Calculated properties

Within r²SCAN+rVV10, the ligand transfer O* + SOCl2 → O-SOCl* + Cl*, which hands Cl to a top Sc atom (originally bonded to 5 O) on bare bixbyite Sc2O3(111) surface (1.67 nm² slab cell) is found to have a Cl-Sc separation at the saddle point (bond formed in the reaction) of 2.46 Å, a S-O separation at the saddle point (bond formed in the reaction) of 1.65 Å, a S-Cl separation at the saddle point (bond broken in the reaction) of 2.78 Å and an ω_imag at the TS, lower bound on its absolute value of 207 cm⁻¹.